Simulation summary

formula	symmetry	functional	remark	result
Cs2Ce2Se5	Cmce, no. 64	r2SCAN+rVV10	-	5p orbital population per Cs atom (occupied states) 6.0; centre of gravity of the occupied Cs 5p states with respect to the top of the valence band -8.37 eV; 5d orbital population per Ce atom (occupied states) 2.1; 4f orbital population per Ce atom (occupied states) 1.1; centre of gravity of the occupied Ce 4f states with respect to the top of the valence band -0.90 eV; 4p orbital population per Se atom (occupied states) 4.6
Sr2La4Bi3O2	I4/mmm	r2SCAN+rVV10	-	average Sr Bader charge 1.43 e; average La Bader charge 1.39 e; average Bi Bader charge -1.83 e; average O Bader charge -1.45 e
RbSnS4	P21/c, no. 14	r2SCAN+rVV10 shifted to the HSE06 gap	-	refractive index n (λ → ∞) 2.25; high-frequency relative permittivity 5.06; index of refraction n for 589 nm light 2.40; birefringence in the long-wavelength limit 0.211; birefringence Δn at 589 nm 0.263; threshold energy for direct absorption of 1 per micrometer 2.59 eV
BaIn2As2	R-3m	r2SCAN+rVV10	-	DOS at the Fermi level 0.002 per eV per atom
Sr2Pd5In3	Ibam, no. 72	r²SCAN	-	DOS at the Fermi level 0.44 per eV per atom
Fr2LiPmI6	Fm-3m, no. 225	HSE06	4f levels left out	calculated band gap E_g 3.91 eV
C11H9N3O	P-1, no. 2	r2SCAN+rVV10	-	energy separation ΔE to the next valence band 0.01 eV
K6Po2Se	Immm	r2SCAN+rVV10	-	calculated band gap E_g 2.00 eV